Calculated properties

the aqueous cleavage of the B-N bond of B(OH)2-NHSiH3 (a cluster model of SiBN) by H3PO4 (3 further explicit waters, etchant at 1 mol/L, associative path) was studied in ωB97M-V/C-PCM//B3LYP-D4 (remark: this method missed its lab check), where its Gibbs energy barrier at 25 °C (largest rise from the reactants or any minimum reached first) equals 53.8 kJ/mol and its log10 of the Eyring rate per bond in s⁻¹ (25 °C, 1 mol/L of etchant) equals 3.4.